Calculated properties

Calculations on the reaction Hf(NH3)2* + 4 F* → Hf vacancy + HfF4(NH3)2(g) at a top Hf atom (originally bonded to 6 F) on amorphous HfOF2 (1.39 nm² cell) with ωB97M-V//r2SCAN+rVV10 (remark: not checked against measurements; a state may be metastable; one site of one small amorphous model) yield a desorption energy of the etch product of 3.90 eV.

Calculations on manganese substituting for germanium in rutile GeO2 in P42/mnm (charge -1, spin 2, about D2h symmetry, nucleus: O with 2 Ge at 1.85 to 1.87 Å and 1 Mn at 1.92 Å, 1.92 Å from the atom with the most spin, mean of 4 alike) with hybrid DFT (HSE06) yield an isotropic ¹⁷O hyperfine coupling a of -1.13 MHz, an axial ¹⁷O hyperfine coupling b (A∥ = a + 2b) of -1.17 MHz, a quadrupole coupling eQVzz/h of ¹⁷O of 7.21 MHz, a field-gradient asymmetry η of 0.52, a net spin on the atom (in its Voronoi cell) of 0.017 electrons and a net p spin on the atom (in its PAW sphere) of -0.004 electrons.

With RPBE//rev-vdW-DF2, we obtain for *N2H4 → *NH2NH + *H on NH*-precovered Ir(211), 9.1 NH* nm⁻² (surface cell area 1.09 nm²) (remark: not checked against measurements; the layer rearranges into a higher form than its reference, and a lower one may exist) a reaction energy (each species adsorbed separately) of 0.42 eV.

With LC-ωPBE-D3(BJ)/SMD//B3LYP-D4, we obtain for Ti–O bond cleavage in Ti(OH)3-OTi(OH)3 (a cluster model of TiO2) by H3PO4 in aqueous solution (1 further explicit water, etchant at 1 mol/L, an alternative to the lowest path found, a path on which the metal first binds the new group) (remark: this method missed its lab check; the metal has fewer neighbors than in many solids, so may react far more easily than its film; the metal may hold too few waters; ωB97M-V's barriers on metals are below measured ones; forms with a further bridge, which can be much lower, were left out) a Gibbs energy barrier at 25 °C (largest rise from the reactants or any minimum reached first) of 47.8 kJ/mol.

With transition-state theory on HSE06-D3(BJ)//r2SCAN+rVV10, we obtain for the reaction P(SiH3)3(g) → P(SiH3)2* + SiH3* (dissociative adsorption) at the two atoms of one dimer (bare Ge and bare Ge) on otherwise hydrogen-terminated Ge(001) 2x1 surface (2.56 nm² surface cell) (remark: r2SCAN+rVV10 missed its lab check on barriers) a log10 of the rate constant of crossing the barrier in s⁻¹ (from the adsorbed state, 300 °C) of 7.3, a log10 of the rate constant of crossing the barrier in s⁻¹ (from the adsorbed state, 400 °C) of 8.1 and a log10 of the rate constant of crossing the barrier in s⁻¹ (from the adsorbed state, 500 °C) of 8.7.

Calculations on the second intermediate in the aqueous cleavage of the Si-Ge bond of SiH2F-GeH3 (a cluster model of SiGe) by F⁻ (3 further explicit waters, etchant at 1 mol/L, associative path; at this point: with the bond broken and a new group on the center) with ωB97M-V/SMD//B3LYP-D4 yield an intrinsic atomic orbital charge on the central Si of 1.47 e and an intrinsic atomic orbital charge on the leaving Ge of -0.40 e.

With hybrid DFT (HSE06), we obtain for sulfur substituting for silicon in zinc-blende Si0.5Ge0.5 (an ordered alloy, charge +1, spin 1/2, about Td symmetry, nucleus: Si with 4 Ge at 2.39 to 2.41 Å, 2.39 Å from the atom with the most spin, mean of 12 alike) a net spin on the atom (in its Voronoi cell) of 0.010 electrons, a net p spin on the atom (in its PAW sphere) of -0.001 electrons and a net d spin on the atom (in its PAW sphere) of 0.002 electrons.

Calculations on Cl elimination from adsorbed CoCl2 to adsorbed CoCl on Si-terminated CoSi2(111) already carrying 9.0 Cl/nm² (surface cell area 1.12 nm²) with harmonic transition-state theory on r2SCAN+rVV10//rev-vdW-DF2 (remark: the same calculation in rev-vdW-DF2 missed its lab check on clean surfaces' barriers; the saddle has no imaginary mode on a rigid slab; the surface itself rearranges; the layer rearranges into a higher form than its reference, and a lower one may exist; may include a further rebuilding of the surface; any barrier to entering the layer is left out; the saddle is mainly another motion than the bond's breaking) yield a log10 of the reaction probability per collision from the gas (300 °C, if the layer doesn't block it) of -8.7.

Calculations on the band of the symmetric Si-C stretch of CH3 bonded to Si (one mode per cell) at the reacting site after the step SiMe3(NMe2) → SiMe3* + NMe2* on pristine (010) face of beta-Ga2O3 (cell area 1.4 nm²) with r2SCAN+rVV10 (remark: not checked against measurements; the product may have lower forms) yield an infrared intensity (per cell, field normal to the surface) of 0.9 km/mol.

Calculations on Mg_Si at the Si core of the 90° Shockley partial dislocation in SiC in F-43m (Burgers vector 1/6⟨112⟩, line along ⟨110⟩, glide plane (111), core structure: glide set, with the double-period reconstruction, one defect per 12.3 Å of line) with HSE06 on r2SCAN geometries (remark: not checked against measurements) yield a transition level above the bulk valence band (0/-1, in the bulk) of 0.80 eV and a transition level above the bulk valence band (-1/-2, in the bulk) of 1.29 eV.

With hybrid DFT (HSE06), we obtain for S-decorated O vacancy near the interface of amorphous HfO2 on amorphous SiO2 (in the amorphous HfO2, 0.3 Å away from interface 1) (remark: one site in one model; a metastable level; includes a wider rearrangement of the stack; an unsure charge correction; this method missed its lab check) a transition level above valence band of amorphous HfO2 (+3/+2) of 1.22 eV.

With detailed balance with unit sticking on r2SCAN+rVV10//rev-vdW-DF2, we obtain for HCHO adsorbed on Al/Cu-terminated η2-CuAl(001) (axes b < c < a) (remark: the same calculation in rev-vdW-DF2 missed its lab check on binding energies) a log10 of the desorption rate constant in s⁻¹ (200 °C) of -6.0, a log10 of the desorption rate constant in s⁻¹ (300 °C) of -2.0 and a log10 of the desorption rate constant in s⁻¹ (400 °C) of 0.8.

With hybrid DFT (HSE06), we obtain for an In atom (bonded to 5 O at 2.11 to 2.38 Å; 4.4 Å from the defect's centre; 0.7 Å into the amorphous Al2O3 from the interface) at an O vacancy with added H (charge +3; 3.4 Å into the amorphous Al2O3 from the interface) in a stack of amorphous Al2O3 on amorphous InGaZnO4 (remark: one small model of the interface; includes a wider rearrangement of the stack; atoms move off their sites; the passivant doesn't stay bonded at the defect) an intrinsic-atomic-orbital (IAO) charge of In (ground state) of 1.33 e.

With r2SCAN+rVV10, we obtain for the etch step F2(g) → 2 F (together on the site's own Sn), with the surface's Si-Sn parted, and Si-F formed, and Sn-F parted (the first reaction of F2 near the Sn-Si dimer bond of (*Si)2(*SiF)SnF; Sn in place of the reacting Si atom) on silicon (100) surface in the 2×1 reconstruction with one fluorine atom at each end of every dimer (1.18 nm² surface cell) a zero-point correction to the adsorption energy before reaction of 0.02 eV and a zero-point correction to the reaction energy (from the separated reactants to the product) of 0.03 eV.

Calculations on anatase-phase TiO2 in which 1 Bi and 1 Ta replace Ti atoms in a cell of 16 formula units (energetically preferred among sampled configurations, mechanically free) with r2SCAN+rVV10 (remark: this method missed its lab check; the rutile cell can't hold a distortion that may lower it; these methods wrongly put other TiO2 phases below rutile) yield an energy relative to the rutile phase of 20.2 meV per formula unit.

With optB88-vdW//rev-vdW-DF2, we obtain for dissociation of adsorbed SiH2Cl2 into adsorbed SiHCl2 and adsorbed H on Si-terminated MnP-type RhSi(011) (axes b < a < c) precovered with 12.6 Si atoms/nm² (surface cell area 1.58 nm²) (remark: not checked against measurements; the search may have missed a lower arrangement of the layer) a reaction energy (each species adsorbed separately) of -0.74 eV.